According to HSE06, ordered In0.75Ga0.25As (Amm2, No. 38) has a mixing enthalpy with respect to P42/mnm InAs and P42/mnm GaAs of 16.97 meV per atom.